Simulation summary

Calculations on Er₂Te₄O₁₁ (space group C2/c) with HSE yield a crystallographic density D_x of 6.91 g/cm3 and an energy relative to competing phases of -1 meV atom⁻¹.
Calculations on alpha-aluminum(III) oxide (temperature: 900) with r²SCAN yield a κ_L,c(900 K) from DFT (r2SCAN) + phonon BTE of 10.80 W/mK.
Calculations on the (014) surface of YTaN2 (space group Pnma) with r²SCAN yield a γ_surf of 2.01 J/m^2.
With r2SCAN with independent particles and HSE06's gap, where absorption reaches 1 per μm, we obtain for γ-Ag2WO4 (space group Fd-3m) (gap: HSE06, wavelength: 589, thickness: 500) (remark: 0.93 eV above the gap) an absorption onset (α = 1 μm⁻¹) of 4.29 eV.
Calculations on lead titanium oxide (Pb₂TiO₄) (space group Pnma) with HSE yield a high-frequency dielectric constant of 4.46, a wavenumber of the lowest optical phonon at the Γ point of -95 cm-1 and an ω_max(Γ) with LO–TO splitting of 772 cm-1.
With r2SCAN, without spin-orbit coupling, over all directions, we obtain for orthorhombic calcium hafnium oxide an electron effective mass m* of 0.95 m_e.
With Kwant, on bands from HSE06 with spin-orbit coupling, we obtain for Mg₂SnSiN₄ (space group I-4) (remark: or more, for an indirect gap, without phonons) a zero-bias tunneling resistance of 5 log₁₀ of Ω cm².
Calculations on Cu₂ZnGeTe₂S₂ (space group P1) with r2SCAN+rVV10 yield a ΔE_f of -0.35 eV/atom.
With G0W0 with spin-orbit coupling, we obtain for potassium mercury chloride (KHg₂Cl₅) (space group P2₁/m) a calculated band gap E_g of 4.53 eV.
Calculations on TmIr3B2 (space group P6/mmm) with r2SCAN, for the best-conducting or the mean polarisation (remark: above a zero of ε1 at 2.89 eV that is too damped to count) yield an energy ħω_pl of the lowest plasma resonance (highest-conductivity or mean polarisation) of 10.94 eV.
Calculations on the Si₂BP(111) surface (space group I-42d) with r²SCAN (remark: may be polar) yield a γ_surf of 1.86 J/m^2.
Calculations on 1T-titanium disulphide with rev-vdW-DF2 yield a magnetic moment of 0.00 μB per atom.
With HSE06, with a core hole, we obtain for cesium cerium oxide (Cs₂CeO₃) (space group Cmc2₁) a maximum O 1s XPS binding-energy difference ΔBE between sites (HSE06) of 0.12 eV.
With r²SCAN, we obtain for FeNi₁₅Zn₄ intermetallic (space group P4/mmm) a crystallographic density D_x of 9.06 g/cm3, an energy relative to competing phases of 16 meV atom⁻¹, an energy of cohesion of 4.13 eV/atom and a D(E_F) of 0.62 per eV per atom.
With r²SCAN, we obtain for chromium monosilicide (CrSi) (space group P2₁3) (remark: the magnetic order is undecided) a largest atomic magnetic moment of 2.05 μB, a saturation magnetisation μ_0M_s of 0.28 T, a magnitude of the spin polarization at the Fermi level of 6 % and an energy of the lowest non-ferromagnetic order relative to the ferromagnetic state of -20 meV per magnetic atom.
With r²SCAN, we obtain for Ac₅Sn₄ intermetallic (space group Cmce) a ΔE_f of -0.87 eV/atom.
Calculations on L10 iron palladium (space group P4/mmm) with OFR2 yield a ΔE_f of -0.04 eV/atom.
Calculations on Be₂SnGeAs₄ (space group I-4) with r²SCAN yield a crystallographic density D_x of 5.03 g/cm3, an energy relative to competing phases of 11 meV atom⁻¹ and an energy of cohesion of 3.51 eV/atom.
With r²SCAN, we obtain for a (201)-oriented surface of SrCaPb intermetallic (space group Pnma) a γ_surf of 0.70 J/m^2.
Calculations on Sr₅Sb₂O₂ (space group Ima2) with HSE yield a calculated band gap E_g of 1.98 eV.
With strained cells' stresses (r2SCAN), we obtain for pyrite-type CdSe₂ (space group Pa-3) a longitudinal elastic modulus (AMSET input) of 85 GPa.
Calculations on Zr4NbTe4 (space group I4/m) with r²SCAN yield a calculated band gap E_g of 0.00 eV.
With r²SCAN, we obtain for Li₂HgGeO₄ (space group I-42m) a ΔE_f of -1.68 eV/atom.
Calculations on Cs2SiSe2S (space group C2/m) with r2SCAN+rVV10 yield an atomic volume of 35.2 Å^3/atom.